Calculated properties

rSCAN run on 2H-tungsten ditelluride (space group P63/mmc), 2D sheet, 2L finished: CBM depth below vacuum = 3.78 eV